At the DD-PBE0 on HSE06 geometries level, Mg on Hf's site next to S on O's site in monoclinic HfO2 (space group P21/c) (charge +1, spin 1/2, on the O site with 3 Hf at a mean 2.08 Å, about C1 symmetry, nucleus: Hf with 7 O at 2.02 to 2.25 Å and 1 S at 3.15 Å, 3.15 Å from the atom with the most spin) (remark: this charge is never the stable one; the isotropic part lacks core polarization) shows an isotropic component of the ¹⁷⁷Hf hyperfine tensor of 12.6 MHz and a dipolar ¹⁷⁷Hf hyperfine coupling constant T (A∥ = a_iso + 2T) of 1.32 MHz.